Q: What does r²SCAN give for Mg3Nb2O8 (space group No. 64)?
A: The hydrostatic pressure coefficient of the energy gap is -4.1 meV/GPa, the computed band gap volume deformation potential is 0.45 eV, the computed aV (lowest direct gap) is -0.85 eV and the bulk modulus of elasticity is 111 GPa.

Task: estimate the r2SCAN+U result for MnIn2GeO6 (space group No. 146).
Answer: energy offset ΔE to the next same-spin valence band 0.06 eV